Calculated properties

The (100) facet of TiNbGe₂Si₂ in No. 5 (4.3 Å film) was studied in DFT-PBE, where its work function Φ equals 4.33 eV.